formula  case  functional  result  experiment
B1 CeS  -  PBEsol  bulk modulus B0 100 GPa  bulk modulus 82 GPa (powder, isothermal, static compression)
2H-AlN  -0.8% biaxial strain in the (10-10) plane  r²SCAN+D3(BJ)  lowest zone-center optical phonon frequency (negative if imaginary) 249.4 cm^-1; ε∞ (isotropic average) 4.170  unstrained AlN (P63mc): electronic permittivity 4.6